Simulation summary

alpha-cristobalite SiO2 (101) surface carrying 4.9 × 10¹⁴ single silanols/cm², band of the symmetric C-H stretch of CH3 bonded to Si (3 modes per cell) at the reacting site before the step O-SiMe3* + AlMe2(OiPr) → O-AlMe(OiPr)* + SiMe4 (earlier: SiMe3(NMe2) binds at O-H and loses NMe2 as HNMe2), cell covering 1.6 square nanometres; rev-vdW-DF2; average length of the stretching bonds 1.103 Å